Simulation summary

Calculations on Zr2Co3Ga in P63/mmc (compare: mixture) with LDA yield a volume V calculated within the local density approximation (LDA) of 13.43 Å3/atom, a LDA-calculated formation enthalpy ΔH_f at 0 K of -0.517 eV atom⁻¹ and a largest atomic magnetic moment in the local density approximation of 0.00 μB.

With LDA, we obtain for AlNi4 in #87 (compare: mixture) a volume V calculated within the local density approximation (LDA) of 10.46 Å3/atom, a LDA-calculated formation enthalpy ΔH_f at 0 K of -0.351 eV atom⁻¹ and a largest atomic magnetic moment in the local density approximation of 0.00 μB.